formula; symmetry; system; theory; remark; result; measured
WSeTe; -; atomically thin sheet, under an in-plane biaxial strain of +2%; rev-vdW-DF2; -; "energy relative to the unstrained cell 10.40 meV/atom; mean in-plane stress, positive in tension 2.344 N/m"; -
Hf3W3C5; No. 8; (001) in-plane biaxial strain of +1%; r²SCAN+SOC; -; calculated band gap 0.00 eV; -
RbLuSe2; No. 166; applied [11-20]–[1-100] shear of +4.5%; PBE; -; lowest optical phonon at the zone centre (negative if imaginary) 60.27 cm⁻¹; -
Ni; No. 194; FM spin arrangement; PBEsol; -; net magnetic moment 0.65 μB/atom; Ni (Fm-3m): saturation moment per atom 0.62 μB (0 K)
MgSiNSb; P3m1; +2% uniaxial strain along [0001], other dimensions held; RPBE; without LO-TO splitting; highest zone-center phonon frequency 821 cm-1; -
ZrSSe; No. 156; -2.4% strain applied along the [11-20] axis; HSE06; -; calculated band gap 0.77 eV; ZrSSe (P-3m1): band gap 1.46 eV (single crystal, n-type, approximate)
ZrVO4; P-3m1; -; LDA (VWN); -; net magnetic moment 0.17 μB/atom; -
Ca2ZnAs2; No. 139; -; PBE; -; calculated band gap 0.21 eV; -